Calculated properties

Calculations on MnSbO3 in #15 (spins ferromagnetic) with PBEsol+U yield a net magnetic moment μ of 0.80 μB per atom. Calculations on Cs3VGe2O7 in #15 with PBE+U yield a net magnetic moment μ of 0.00 μB per atom. Calculations on a freestanding sheet of ReSSe with PBEsol yield a net magnetic moment μ of 0.00 μB per atom. With PBE+U, we obtain for Y2Co2Al2O9 in #55 a net magnetic moment μ of 0.00 μB per atom.